Relaxed structures from a DFT study of the gas-phase addition RuO4 + HF → RuO3(OH)F

They can include metastable forms and fragments. Learned potentials proposed many of the starting structures.

A free molecule (1 F, 1 H, 4 O and 1 Ru atoms, singlet), relaxed in ωB97X-D3(BJ):
7
pbc="F F F"
Ru 0.103 0.229 0.422
F 0.107 -1.622 -0.203
O -0.446 0.326 -1.372
H -0.439 -0.604 -1.667
O 1.682 0.034 0.834
O -0.923 -0.237 1.618
O -0.084 1.874 0.368

A free molecule (1 F, 1 H, 4 O and 1 Ru atoms, triplet), relaxed in ωB97X-D3(BJ):
7
pbc="F F F"
Ru 0.006 -0.338 0.243
F 1.425 0.905 0.1
O -0.903 1.019 -0.645
H -0.313 1.794 -0.621
O 1.225 -1.526 -0.284
O -1.095 -1.431 -0.612
O -0.345 -0.424 1.818

A free molecule (1 F, 1 H, 4 O and 1 Ru atoms, singlet), relaxed in ωB97X-D3(BJ):
7
pbc="F F F"
Ru -0.001 -0.395 0.198
F 1.369 0.946 0.159
O -0.87 0.989 -0.704
H -0.267 1.752 -0.631
O 1.287 -1.446 -0.274
O -1.224 -1.375 -0.542
O -0.294 -0.471 1.794
